Simulation summary

Cu(111) (clean surface), surface Cu atom (bonded to 9 Cu, and to B of the adsorbate; level with the adsorbate-free surface's top heavy atom; one of 3 alike) beside reacted BI3 (split into BI (on Cu) and 2 × I (on Cu)), adsorption density 1.14 nm⁻² by r²SCAN+rVV10 (remark: other products may be lower) => minimum Cu–Cu bond length 2.49 Å, longest Cu–Cu bond length 2.55 Å, distance from surface Cu to the bonded B atom of the adsorbate 2.00 Å